We ran r²SCAN+rVV10 on a neutral Rh-on-Ta antisite in TaRu2Rh [P4/mmm] (32-atom cell, from the pure elements) and found that its defect formation enthalpy ΔH$_{f}$ is 2.1 eV. We ran HSE06 on a neutral platinum-on-palladium antisite defect in PtPdAgGa [P4mm] (32-atom cell, from the pure elements) (remark: doubtful: it includes the strain energy of another functional's geometry) and found that its defect formation enthalpy ΔH$_{f}$ is 0.1 eV. We ran r2SCAN on a neutral Ti vacancy (site 1 of 2) in Ti2IrO5 [C2/m] (48-atom cell) and found that its density of states within about 0.4 eV of the Fermi energy is 0.259 states/eV per atom, its total spin magnetic moment of the cell is 0.000 μB and its maximum site-projected spin moment is 0.406 μB. When copper incorporated on the silver sublattice (next to 5 Ag, 4 Au and 3 In) in Au$_{2}$Ag$_{3}$In$_{2}$ [C2/m] (1 in 12) is calculated with HISS, the density of states within about 0.4 eV of the Fermi energy is 0.214 states/eV per atom.